With HSE12, we obtain for As replacing Se (site 9 of 9) in monoclinic MoSSe₉Ta₄ [Cm] (1/27 substitution) an average DOS within approximately ±0.4 eV of the Fermi level of 0.466 states/eV per atom. Calculations on a neutral N vacancy (site 2 of 3) in Ti7CN6 [C2/m] (42-atom cell) with r²SCAN yield an average DOS within approximately ±0.4 eV of the Fermi level of 0.392 states/eV per atom.